Calculated properties

When SnGe in R3m is calculated with DFT (PBEsol), the lattice constant a is 4.316 Å, the lattice constant c is 42.71 Å, the density is 5.532 g/cm³, the mean distance to the nearest neighbour is 2.628 Å, the shortest distance from Sn to its first shell of neighbours is 2.631 Å and the longest distance from Sn to its first shell of neighbours is 2.754 Å.
We ran DFT (PBE) on Sr2InTaO6 in C2/m, No. 12 (+2% (100) biaxial strain) and found that its lattice constant a is 9.996 Å, its lattice constant b is 5.920 Å, its lattice constant c is 5.949 Å, its density is 6.637 g/cm³, its mean distance to the nearest neighbour is 2.133 Å and its shortest distance from Sr to its first shell of neighbours is 2.553 Å.